Simulation summary

We ran r²SCAN+rVV10//rev-vdW-DF2 on the reaction Co(EtCp)* → Co(cyclo[C(CHCH3)CHCHCHCH])* + H* on Si-terminated CoSi2(111) (remark: this method puts whole depositions too far uphill) and found that its reaction energy with each species adsorbed separately is 0.01 eV.
We ran optB88-vdW//rev-vdW-DF2 on the splitting of CH2NH* into CH2* and NH* on the tetragonal WSi2(112) surface with silicon as the outermost layer (remark: not checked against measurements; the surface itself rearranges) and found that its reaction energy with each species adsorbed separately is -0.61 eV.
When the reaction Ti(C6H6)2* → Ti(cyclo[CCHCHCHCHCH])(C6H6)* + H* on Al-terminated γ-TiAl(110) is calculated with r²SCAN+rVV10//rev-vdW-DF2 (remark: this method puts whole depositions too far uphill; the slab's lower magnetic state isn't used), the reaction energy with each species adsorbed separately is -1.24 eV.
When the surface reaction CH3NC(CH3)O(ads) + O(ads) → CH3C(O)NCH2(ads) + OH(ads) on Rh(111) is calculated with RPBE//rev-vdW-DF2 (remark: not checked against measurements), the reaction energy with each species adsorbed separately is 0.43 eV.
When the etch step *RuO2F + *F → RuO2F2(g) (the Ru is an adatom, and takes F from the terrace) on Ru(0001) with 4.0 F per nm² on its terrace (1.01 nm² cell) is calculated with RPBE//r²SCAN+rVV10 (remark: not checked against measurements; a structure isn't fully relaxed), the ΔE_reaction (product adsorbed, most stable form found) is 0.57 eV and the energy cost of releasing the gaseous product from its lowest adsorbed form found is 2.75 eV.
When the reaction MoCl5 → MoCl4* + Cl* at a full inhibitor layer of ethanol (bound by EtOH + OH* → C2H5O* + H2O; 5.4 per nm²) on a-Al2O3 (7.2 OH/nm²) (in-plane cell area 1.11 nm²) is calculated with HSE06-D3(BJ)//r²SCAN+rVV10 (remark: not checked against measurements; one patch of a glass that a learned potential made; the slab has a lower form), the reaction energy to the adsorbed products, relative to the separated reactants is 0.06 eV.
We ran RPBE//rev-vdW-DF2 on Mo(CH2CHCHCH2)2* dissociation into Mo(CH2CHCHCH2)* and CH2CHCHCH2* on Mo(110) (remark: this method puts whole depositions too far uphill) and found that its reaction energy with each species adsorbed separately is -0.18 eV.
We ran optB88-vdW//rev-vdW-DF2 on the reaction HCN* → CN* + H* on Si-terminated Mo5Si3(110) (remark: not checked against measurements) and found that its reaction energy with each species adsorbed separately is -0.27 eV.
When the reaction Si2H6* → 2 SiH3* on Si-terminated ZrSi2(021) (axes c < a < b) is calculated with r²SCAN+rVV10//rev-vdW-DF2 (remark: not checked against measurements; a pose with a barely broken bond is lower), the reaction energy with each species adsorbed separately is -2.07 eV.
When CuH* + * → Cu* + H* on Cu(111), with * a surface site is calculated with RPBE//rev-vdW-DF2 (remark: this method puts whole depositions too far uphill), the reaction energy with each species adsorbed separately is -0.27 eV.
We ran rev-vdW-DF2 on the reaction acac* → CH3C(O)CHC(CH2)O* + H* on Si-terminated IrSi(011) (axes b < a < c) (acac: acetylacetonate) (remark: not checked against measurements) and found that its reaction energy with each species adsorbed separately is -0.31 eV.
We ran RPBE//rev-vdW-DF2 on the reaction CH* → C* + H* on Si-terminated HfSi(210) (axes b < c < a) (remark: not checked against measurements; the surface itself rearranges) and found that its reaction energy with each species adsorbed separately is 1.26 eV.